Calculated properties

HSE06 on r²SCAN+rVV10 geometries gives polar orthorhombic (Pca21) Hf0.5Zr0.5O2 with Ba on 6.25% of the cation sites and Nb on 12.5% of the cation sites (cell relaxed to zero stress, single Hf13Zr13Nb4Ba2O64 SQS, lowest-energy polarization inversion path found with no imposed uniformity, 32 f.u.) (remark: not checked against measurements; the saddle is unconfirmed) a polarization reversal barrier of 2.1 meV per formula unit.

DFT-PBEsol predicts that polar orthorhombic (Pca21) Hf0.5Zr0.5O2 with Lu on 6.25% of the cation sites and compensating vacancies on 1.56% of the O sites ((111) film at +2% biaxial strain, one quasi-random Hf15Zr15Lu2O63 cell, uniform polarization reversal with oxygen crossing the cation planes, through Pbcm) (remark: not checked against measurements) has a polarization reversal barrier of 163.5 meV per formula unit, an end-point energy difference of the switching path (final minus initial) at fixed dopant arrangement of -3.8 meV per formula unit and a switched charge density along c divided by two (Ps) of 69.4 μC/cm2.